DFT results

MgCp2 adsorbed on Mo(110), with half a layer of O in threefold hollows (2×1) (not dissociated, surface concentration 0.89E14 cm-2) was studied in r²SCAN+rVV10 (remark: not checked against measurements; partly dissociated, with a bond stretched by over 18%), where its adsorption energy, negative when adsorption is favourable equals -1.88 eV.

NH3 adsorption on Ni-terminated δ-Ni2Si(100), axes ordered b < a < c was studied in rev-vdW-DF2 (remark: this method missed its lab check), where its surface binding energy of the adsorbate, Eb (negative if bound) equals -1.23 eV.

Within rev-vdW-DF2//r²SCAN+rVV10, atomic H adsorbed on Ge(100)-(2×1), with one Cl on each dimer atom (coverage 0.78 per nm²) (remark: not checked against measurements; distant slab atoms move, so it may depend on the cell's size; a bond of the surface opens) is found to have an adsorption energy, negative when adsorption is favourable of -1.56 eV and an adsorption energy with respect to 1/2 H2(g) of 0.87 eV.

Ru(PhEt)(chd) adsorbed on Ru(0001) precovered with 1.3 PhEt per nm² (1.59 nm² cell, PhEt: ethylbenzene, chd: 1,3-cyclohexadiene) was studied in rev-vdW-DF2 (remark: this method missed its lab check on clean surfaces), where its surface binding energy of the adsorbate, Eb (negative if bound) equals -1.26 eV and its E_ads − E_ads(clean surface), positive if weaker equals 0.68 eV.

aniline adsorbed on fluorinated bixbyite In2O3(111), with 3.4 bridging F per nm² (coverage 0.56 per nm², intact) was studied in RPBE-D3//r²SCAN+rVV10 (remark: not checked against measurements), where its adsorption energy, negative when adsorption is favourable equals -1.61 eV.

Ni(CH2CHCH2)2* on Ni(111) was studied in RPBE//rev-vdW-DF2 (remark: the same calculation in rev-vdW-DF2 missed its lab check), where its surface binding energy of the adsorbate, Eb (negative if bound) equals -0.03 eV and its formation energy referenced to solid Ni and gas-phase CH4 and H2 equals 7.73 eV.

Within ωB97M-V//r²SCAN+rVV10, Cl2 adsorbed on OH-terminated amorphous HfO2 (6.7 OH nm⁻²) (not dissociated, surface concentration 0.84E14 cm-2) (remark: not checked against measurements; one small patch, and a learned potential made the glass) is found to have an adsorption energy, negative when adsorption is favourable of -0.39 eV.

Within RPBE, H2O adsorbed on bare Ta(110) (coverage 0.81 per nm², intact) (remark: the same calculation in r2SCAN+rVV10 missed its lab check; at best metastable, as a reacted form is lower in r2SCAN+rVV10) is found to have an adsorption energy, negative when adsorption is favourable of -0.27 eV.

Within rev-vdW-DF2, 1,2,4-triazole adsorbed on bare TiN(100) (not dissociated, surface concentration 0.86E14 cm-2) (remark: the same calculation in r2SCAN+rVV10 missed its lab check) is found to have an adsorption energy, negative when adsorption is favourable of -1.03 eV.

Within HSE06-D3//r²SCAN+rVV10, MeSO3H adsorbed on amorphous Si3N4 with 4.3 NH2 and 4.3 NH per nm² (coverage 0.86 per nm², intact) (remark: not checked against measurements; one small patch, and a learned potential made the glass; the surface is metastable, as it has a lower form; at best metastable, as a reacted form is lower in r2SCAN+rVV10) is found to have an adsorption energy, negative when adsorption is favourable of -0.74 eV.

SiF2I2 on Si-terminated tetragonal WSi2(112) was studied in RPBE//rev-vdW-DF2 (remark: the same calculation in rev-vdW-DF2 missed its lab check), where its surface binding energy of the adsorbate, Eb (negative if bound) equals 0.26 eV and its formation energy relative to HF(g), SiH4(g), HI(g) and H2(g) equals -3.11 eV.

Within RPBE//rev-vdW-DF2, Ti(N(CH3)2)2Cl2 adsorbed on Si-terminated C54-TiSi2(111) precovered with 17.6 Si per nm² (1.36 nm² cell) (remark: the same calculation in rev-vdW-DF2 missed its lab check on clean surfaces; the surface itself rearranges; the layer rearranges into a lower form than its reference; the layer has a lower arrangement that the search missed; the search may have missed a lower arrangement of the layer) is found to have a surface binding energy of the adsorbate, Eb (negative if bound) of 0.45 eV.

SiH3(NEt2) adsorbed on bare α-Al2O3(0001) (not dissociated, surface concentration 0.73E14 cm-2) was studied in ωB97M-V//r²SCAN+rVV10 (remark: not checked against measurements; partly dissociated, with a bond stretched by over 18%; at best metastable, as a reacted form is lower in r2SCAN+rVV10), where its adsorption energy, negative when adsorption is favourable equals -2.41 eV.

Within r²SCAN+rVV10, SiCl2 adsorbed on Si(100)-(2×1), with one H on each dimer atom (coverage 0.85 per nm², intact) (remark: not checked against measurements; at best metastable, as a reacted form is lower in r2SCAN+rVV10) is found to have an adsorption energy, negative when adsorption is favourable of -0.63 eV.

Within ωB97M-V//r²SCAN+rVV10, Ti(OiPr)4 adsorbed on hydroxylated monoclinic ZrO2(-111), with 4.5 bridging OH per nm² (coverage 0.56 per nm², intact) (remark: not checked against measurements; a bond of the surface opens) is found to have an adsorption energy, negative when adsorption is favourable of -3.37 eV.

Within r²SCAN+rVV10, RuCp2 adsorbed on amorphous SiO2 with 4.1 F per nm² (not dissociated, surface concentration 0.69E14 cm-2) (remark: not checked against measurements; one small patch, and a learned potential made the glass; the surface is metastable, as it has a lower form) is found to have an adsorption energy, negative when adsorption is favourable of -0.60 eV.

Within ωB97M-V//r²SCAN+rVV10, TaCl5 on the OH/H-terminated Si0.5Ge0.5(100) surface (OH on each dimer's Si, H on its Ge, on alternate sides of the row) (not dissociated, surface concentration 0.82E14 cm-2) (remark: not checked against measurements; one random arrangement of the alloy) is found to have an adsorption energy, negative when adsorption is favourable of -1.51 eV.

Within RPA@PBEsol//r²SCAN+rVV10, HCl adsorbed on hydroxylated β-Ga2O3(010) with 5.8 terminal OH and 5.8 bridging OH per nm² (not dissociated, surface concentration 0.73E14 cm-2) (remark: not checked against measurements; at best metastable, as a reacted form is lower in r2SCAN+rVV10) is found to have an adsorption energy, negative when adsorption is favourable of -0.31 eV.

WF6 adsorbed on OH-terminated amorphous InGaZnO4 (6.9 OH nm⁻²) (not dissociated, surface concentration 0.86E14 cm-2) was studied in HSE06-D3//r²SCAN+rVV10 (remark: not checked against measurements; one small patch, and a learned potential made the glass; the surface is metastable, as it has a lower form; a bond of the surface opens), where its adsorption energy, negative when adsorption is favourable equals -2.08 eV.

Within r²SCAN+rVV10, C2H6 on the pristine bixbyite Y2O3 (111) surface (not dissociated, surface concentration 0.52E14 cm-2) is found to have an adsorption energy, negative when adsorption is favourable of -0.50 eV.

iPrOH adsorbed on W(110), with half a layer of O in threefold hollows (2×1) (not dissociated, surface concentration 0.88E14 cm-2) was studied in rev-vdW-DF2 (remark: not checked against measurements), where its adsorption energy, negative when adsorption is favourable equals -0.97 eV.

Within r²SCAN+rVV10//rev-vdW-DF2, HCl on Cl/Ir(111) at an Cl precoverage of 7.8 atoms/nm² (A = 1.03 nm²) (remark: the same calculation in rev-vdW-DF2 missed its lab check on clean surfaces; the search may have missed a lower arrangement of the layer) is found to have a surface binding energy of the adsorbate, Eb (negative if bound) of -0.25 eV.

Within rev-vdW-DF2, cyclo[CH2CH2CH2CHCH]/HfSi(210) (Si termination, b < c < a) (remark: this method missed its lab check) is found to have a surface binding energy of the adsorbate, Eb (negative if bound) of -0.96 eV and an energy of formation from CH4(g) and H2(g) of 3.85 eV.

Within optB88-vdW//rev-vdW-DF2, CH3NC(CH3)NCH2 adsorbed on the mixed cobalt/silicon-terminated (100) face of CoSi already covered with 6.8 SiCl species per square nanometer (A = 1.17 nm²) (remark: the same calculation in rev-vdW-DF2 missed its lab check on clean surfaces; the layer rearranges into a higher form than its reference, and a lower one may exist; an adsorbed state may be short-lived; the layer has a lower arrangement that the search missed) is found to have a surface binding energy of the adsorbate, Eb (negative if bound) of -2.00 eV and an E_ads − E_ads(clean surface), positive if weaker of 1.13 eV.